Simulation summary

crystal; symmetry; system; method; remark; result
platinum dialuminide (PtAl₂); Fm3̄m, No. 225; V_Al–O complex, O next to 3 Al, one Pt atom moved from its own site to a site of Al, including the vacancy's formation, O taken from H2O with release of H2, removed Al referred to the pure element; DFT (r2SCAN); not checked against measurements; "solution energy without ZPE correction 2.27 eV; zero-point-corrected energy of solution ΔE_sol 2.04 eV"
organosilicate glass (SiCOH) with CH3/Si = 1/3 (Si₃₀C₁₀O₅₅H₃₀ model); -; one NH3 molecule, at one cell's lowest site, centred 2.8 Å from the nearest atom of the undisturbed glass, closest contact H to O 2.44 Å; r2SCAN on r2SCAN+rVV10 geometries; "not checked against measurements; the glass is a bond-switching model"; gas insertion energy E_ins (w.r.t. the free gas, negative for binding) -0.25 eV
an extra Cu atom in amorphous Al2SiO5; -; charge -1, Fermi level at mid-gap, mean over cells' lowest sites; r2SCAN+rVV10 on r2SCAN geometries; "not checked against measurements; a learned potential made the glass"; "dissolution energy relative to bulk Cu 3.29 eV; solution energy (atomic Cu reference) -0.85 eV"
Na interstitial in hydrogenated amorphous silicon carbonitride (a-SiCN:H, 21 at.% H); -; charge +1, Fermi level at mid-gap, mean over cells' lowest sites; PBEsol on r2SCAN geometries; "not checked against measurements; the glass is a bond-switching model; the guest binds to a flaw of the glass in some cells; the glass settled further in some cells"; "dissolution energy relative to bulk Na -0.64 eV; solution energy (atomic Na reference) -1.79 eV"
Al interstitial in a-Ta₂N; -; relaxed from the largest voids, mean over sites; DFT (r2SCAN); "not checked against measurements; a learned potential made the glass; the glass settled further at some sites"; dissolution energy relative to bulk Al 0.03 eV
Ta₄N₅; I4/m, No. 87; Cu_N, the lowest of the inequivalent sites; RPBE on r2SCAN geometries; not checked against measurements; dissolution energy of Cu with bulk Cu and N₂ as reference states 3.26 eV
nickel monoaluminide (NiAl); Pm3̄m, No. 221; Ta_Al, rich limits set by the pure elements or spontaneous vacancies, ignoring other compounds; PBEsol on r2SCAN geometries; not checked against measurements; "Ta impurity formation energy in the Ni-rich limit, referenced to bulk Ta -0.03 eV; Ta impurity formation energy in the Al-rich limit, referenced to bulk Ta 1.08 eV"
Ag interstitial in a-W₂C; -; relaxed from the largest voids, mean over sites; PBEsol on r2SCAN geometries; "not checked against measurements; a learned potential made the glass; the glass settled further at some sites"; dissolution energy relative to bulk Ag 2.24 eV
ruthenium monoaluminide (RuAl); Pm3̄m, No. 221; Mn_Ru; optB86b-vdW on r2SCAN geometries; not checked against measurements; E_sol(Mn), μ_Mn = E_bulk(Mn), μ_Ru = E_bulk(Ru) 0.41 eV
Ru interstitial in a-La₂O₃; -; charge 0, mean over cells' lowest sites; DFT (r2SCAN); "not checked against measurements; a learned potential made the glass; the glass settled further in some cells"; "dissolution energy relative to bulk Ru 2.16 eV; solution energy (atomic Ru reference) -4.11 eV"
TiSi2; Fddd; interstitial B, most stable site, B next to 4 Si and 2 Ti, B taken from α-rhombohedral B; r2SCAN+rVV10 on rescaled r2SCAN geometries; not checked against measurements; solution energy without ZPE correction 0.62 eV
copper (Cu); Fm3̄m, No. 225; Al_Cu; DFT (r2SCAN); not checked against measurements; dissolution energy of Al, referenced to bulk Al -0.73 eV
an extra Cu atom in amorphous Sc2O3; -; charge +2, Fermi level at mid-gap, mean over cells' lowest sites; DD-PBE0 on r2SCAN geometries; "not checked against measurements; a learned potential made the glass"; solution energy (atomic Cu reference) -1.89 eV
SiOₓ glass (x = 1.5, simulated as Si₄₄O₆₆); -; one H2 molecule, at one cell's lowest site, centred 3.02 Å from the nearest atom of the undisturbed glass, closest contact H to O 2.67 Å; PBE0-D3(BJ) on r2SCAN+rVV10 geometries; "not checked against measurements; the glass is a bond-switching model"; gas insertion energy E_ins (w.r.t. the free gas, negative for binding) -0.17 eV
an extra V atom in amorphous SiO2; -; charge +2, Fermi level at mid-gap, mean over cells' lowest sites; DD-PBE0 on r2SCAN geometries; "not checked against measurements; a learned potential made the glass"; solution energy (atomic V reference) -3.89 eV
Pb interstitial in a-Al₂O₃; -; charge +4, Fermi level at mid-gap, mean over cells' lowest sites; DFT (r2SCAN); "not checked against measurements; a learned potential made the glass"; "dissolution energy relative to bulk Pb 7.17 eV; solution energy (atomic Pb reference) 4.36 eV"